Computed values

NaMgBi (space group P-62m); r2SCAN+rVV10; mean atomic volume: 27.2 Å3/atom
sodium hydrogen cyanamide (space group #57); DFT-r2SCAN; magnetization M: 0.00 μB/atom
La11Au12Bi16As (space group #1); DFT-PBEsol; mass density: 11.24 g/cc; decomposition energy (negative if stable): 46 meV/atom
Rb3V5O14 (space group #157); DFT-r2SCAN; theoretical smallest direct band-gap energy E_g,dir: 2.47 eV
Nd3ZnN (100) (space group #221); RPBE; hydrogen adsorption energy calculated with the RPBE functional: -0.68 eV
PbMg7Cd16Se16S8 (space group #6); HSEsol; mean atomic volume: 26.4 Å3/atom
As4SeS2 (space group R-3m), (11-26) surface; r2SCAN+D4 (remark: perhaps lowered by a distortion); E_surf: 0.45 J m-2
yttrium heptatantalate (space group #188); DFT-HSE06; theoretical VBM–CBM gap: 4.84 eV
CeZnGeO (113) (space group #129); DFT-r2SCAN; E_surf: 0.99 J m-2
lithium thioantimonate (010) (space group #31); DFT-r2SCAN; E_surf: 0.25 J m-2
ceria (CeO2) (space group Fm-3m), Ce vacancy; the study of a defect in HSE06 (with r2SCAN's lattice and size correction); donor ionisation energy E_C − E_D calculated with HSE06: 1.94 eV; acceptor transition level of the defect above the valence band maximum (HSE06): 1.57 eV; deepest defect transition level measured from the nearer of the VBM and CBM (HSE06): 1.64 eV
Dy2GaSi (space group #11); DFT-r2SCAN (remark: 4f moments left out; the magnetic order is undecided); magnetization M: 0.12 μB/atom